{"compound": "SiO2 on Si0.75Ge0.25(110) strained to Si", "system": "model's only Si atom bonded to two Si, one Ge and one H in the Si0.75Ge0.25 in a stack", "method": "PBEsol on HSE06 geometries", "remark": "atoms' shifts narrowly missed their lab check; one small model of the interface; the frozen core made Si's shifts 12% too large in test molecules", "initial-state Si 2p binding-energy shift (relative to the mean line inside the Si0.75Ge0.25) [eV]": -0.56}
{"compound": "extra Ru atom in amorphous SiO2 with one OH group per six Si", "system": "charge 0, mean over cells", "method": "DFT-r2SCAN", "remark": "not checked against measurements; the glass is a bond-switching model; a lower path may be missing", "energy barrier to migrate 10 Å from the most stable site [eV]": 2.08}
{"compound": "V_O near the SiO2/GaN interface on the polar faces of GaN", "system": "5.8 Å into the amorphous SiO2 from interface 1, the Ga face, (0001), of GaN against SiO2, at a site bonded to 2 Si", "method": "DFT-r2SCAN", "remark": "one site in one model; includes a wider rearrangement of the stack; not converged with the cell's size; the same calculation in HSE06 missed its lab check", "effective electron correlation energy, U_eff, of the defect in charge state +1 [eV]": -1.40}
{"compound": "GaN(0001), with NH2 on three in four of the top Ga atoms and NH3 on the rest", "system": "surface N atom (bonded to 4 Ga; 2.6 Å below the surface's top heavy atom; one of 12 alike)", "method": "r2SCAN+rVV10", "remark": "the slab has an unscreened polarization field", "minimum N–Ga bond length [Å]": 1.92, "maximum bond distance r_max(N–Ga) [Å]": 1.95}
{"compound": "polar orthorhombic Hf0.5Zr0.5O2 (space group Pca2_1) with 12.5% of the cations replaced by La and 12.5% by Ta", "system": "stress-free, one quasi-random Hf12Zr12La4Ta4O64 cell", "method": "HSE06 on r2SCAN+rVV10 geometries", "remark": "not checked against measurements; the polar phase is strongly distorted", "theoretical band-gap energy (counting any defect levels) [eV]": 5.29}
{"compound": "SiH3 on OH/H-terminated Si(100)-(2×1), one of each per dimer, with the OH groups all on one side of the dimer row", "system": "coverage 0.85 per nm², reacted: SiOH4 (with OH from the surface, unbound)", "method": "RPBE-D3//r2SCAN+rVV10", "remark": "not checked against measurements; other products may be lower", "E_ads for reactive adsorption from the gas phase (negative if exothermic) [eV]": -0.98}
{"compound": "gas-phase dissociation NbEtCl4⁻ → NbCl4⁻ + C2H5", "method": "ωB97M-V//ωB97X-D3(BJ)", "remark": "not checked against measurements", "ΔE of dissociation at 0 K [eV]": 1.67}
{"compound": "α-aluminium oxide", "system": "Ge–H defect pair (Ge_{Al}–H_{i}), in its lowest form at each charge", "method": "DFT-HSE06", "remark": "the supercell may bias an open shell's anisotropy; not checked against measurements", "thermodynamic transition level ε(-1/-2) relative to the valence band maximum at a hydrostatic volumetric strain of -1.5% [eV]": 6.208, "thermodynamic transition level ε(-1/-2) relative to the valence band maximum at a hydrostatic volumetric strain of +1.5% [eV]": 5.903, "Fermi level above E_V at which the stable charge state changes between -1 and -2, with -2% biaxial strain in the (001) plane [eV]": 6.268, "Fermi level above E_V at which the stable charge state changes between -1 and -2, with +2% biaxial strain in the (001) plane [eV]": 5.600, "defect level E(-1/-2) − E_v, uniaxially stressed along [100] to -1% strain [eV]": 6.090, "defect level E(-1/-2) − E_v, uniaxially stressed along [100] to +1% strain [eV]": 5.973}
{"compound": "second transition state in the aqueous cleavage of the Si-O bond of Si(NH2)3-OSiH3 (a cluster model of silicon oxynitride) by F⁻", "system": "3 further explicit waters, etchant at 1 mol/L, associative path; at this point: Si-O breaks", "method": "ωB97M-V/SMD//B3LYP-D4", "Wiberg bond order between the central Si and the leaving O": 0.10, "intrinsic atomic orbital partial charge on the central silicon atom [e]": 1.84, "partial charge on the leaving oxygen from intrinsic atomic orbital analysis [e]": -1.06}
{"compound": "O at the Σ11 (113) symmetric tilt boundary about [1-10] in fcc Ir", "system": "substituting for Ir, 8.16 solute atoms per nm²", "method": "PBEsol + Landauer transport", "remark": "the same calculation in r2SCAN missed its lab check on pure metals' clean boundaries; the solute changed the boundary's structure", "Δγ_GB (specific resistance change from the clean GB) [fΩ m²]": 0.521, "specific resistance (resistance × area) [fΩ m²]": 0.802, "mean electron reflectance [%]": 62.2, "Landauer conductance per unit area [×10¹⁵ S/m²]": 0.7754}
{"compound": "CdTe", "space_group": "F-43m", "system": "in shear on (111) along [11-2], other stresses relaxed", "method": "DFT-PBEsol", "remark": "the same calculation in r2SCAN missed its lab check; another distortion may set in much earlier", "τ_ideal (true shear stress, first peak) [GPa]": 1.83}
{"compound": "gas-phase reaction HfMe(OMe)3 → HfMe(OMe)2 + OMe", "method": "a collision-limit estimate on ωB97M(2)//PBE0-D3(BJ)", "remark": "not checked against measurements", "log10(k∞,max/s⁻¹) at 200 °C": -37.0, "log10(k∞,max/s⁻¹) at 300 °C": -27.1, "log10(k∞,max/s⁻¹) at 400 °C": -20.1}